With PBEsol, we obtain for ordered Sr$_{0.5}$Ca$_{0.5}$Te$_2$ in P4/nbm a reflectivity at 589 nm of 41.39 %, a refractive index at 589 nm of 4.170, a refractive index at 193 nm of 1.427 and an optical extinction coefficient at a wavelength of 193 nm of 1.909.